- Ag2F(10-10) on an InSe(0001) (P63/mmc) substrate: r²SCAN+rVV10 shortest nearest-neighbor distance across the interface 2.68 Å, interface dipole 0.68 eV
- Zr3Te(110) on a Mg2GeO4(110) substrate: r²SCAN+rVV10 shortest nearest-neighbor distance across the interface 2.13 Å, interface dipole -0.61 eV